- MgCd3O4 in P-43m, +1.5% uniaxial strain along [110], other dimensions held: DFT (r2SCAN) lowest optical phonon at the zone centre (negative if imaginary) 81.37 cm⁻¹
- LaBiAl2O6 in Imm2, +1.5% uniaxial strain along [100]: DFT (r2SCAN) lowest optical phonon at the zone centre (negative if imaginary) 38.86 cm⁻¹
- Li3PSe4 in I-42m: DFT (PBEsol) lowest optical phonon at the zone centre (negative if imaginary) 42.17 cm⁻¹
- BeCdSe2 in Pmc21: DFT (PBEsol) hole mass (harmonic mean over directions) 0.360 m_e, shear modulus (Hill average) 26.93 GPa, Young's modulus (Hill average) 70.69 GPa, Poisson's ratio (Hill average) 0.312, longitudinal speed of sound in a polycrystal 4.314 km/s
- trigonal Hf₂NbTe₆ in P3̄1m: r²SCAN+D3(BJ) volume 29.1 Å³/atom
- hexagonal Ru₃Ni₃Ge₂Si in P6̄2m: MACE-MPA-0 (machine-learned potential) formation energy -0.33 eV/atom
- orthorhombic BaCaCdTe₃ in Cmcm: DFT (r2SCAN) formation energy -1.51 eV/atom
- orthorhombic PdTe₂ in Pnnm: hybrid DFT (HSE06) (remark: doubtful: it relaxed to a cell whose proportions differ from the given one's by over 8%) lowest optical phonon at the zone centre (negative if imaginary) 33.22 cm⁻¹
- monoclinic RbVCl₆ in C2/m: DFT (PBEsol) (remark: doubtful) volume 28.2 Å³/atom
- monoclinic ordered In₁.₅Ga₀.₅NAs in Cm: BEEF-vdW formation energy 0.03 eV/atom
- tetragonal LaMo₂Si₂C in P4/mmm: PET-OMAD-S (machine-learned potential) shear modulus (Hill average) 90.14 GPa, Young's modulus (Hill average) 227.5 GPa, elastic constant C11 349.6 GPa, elastic constant C12 81.36 GPa, elastic constant C13 84.95 GPa, elastic constant C33 248.9 GPa
- monoclinic TiRhAu in C2/c: DFT (r2SCAN) (remark: without LO-TO splitting) highest zone-center phonon frequency 240 cm-1